{"compound": "BaGa4AmO8", "space_group": "No. 44", "method": "r2SCAN", "magnetic moment per atom [Bohr magnetons per atom]": 0.0}
{"compound": "Ag2Co2NpS6", "space_group": "No. 12", "method": "r2SCAN", "magnetic moment per atom [Bohr magnetons per atom]": 0.3}